DFT results

KAuC2N2 (R-3m)
functional: PET-OMAD-S (machine-learned potential)
bulk modulus: 14 GPa

Zr2Nb2CN (P3m1)
functional: r2SCAN meta-GGA
theoretical band gap: 0.0 eV

YIrAl (P-62m)
functional: DFT (PBEsol)
density of states within about 0.2 eV of the Fermi level: 0.724 states/eV per atom

Ga4Al3P2As5 (R3m)
functional: GFN1-xTB (tight binding)
volume: 23 Å³ per atom

Ta2Nb3Hg (Cmmm)
functional: HSE06 hybrid DFT
density of states within about 0.2 eV of the Fermi level: 0.798 states/eV per atom
shear modulus (Hill average): 51.67 GPa
Young's modulus (Hill average): 141.3 GPa
Poisson's ratio (Hill average): 0.367
longitudinal speed of sound in a polycrystal: 4.381 km/s
transverse speed of sound in a polycrystal: 2.006 km/s

Pd4CuAg (C2/m)
functional: PET-OMAD-S (machine-learned potential)
formation energy: 0.0 eV per atom

PbMgSSe (R3m), at 6 gigapascals
functional: r2SCAN meta-GGA
volume: 22 Å³ per atom

Sc6Ru4FeCo (P4/mmm), +2% uniaxial strain along [100]
functional: HSE06 hybrid DFT
theoretical band gap: 0.0 eV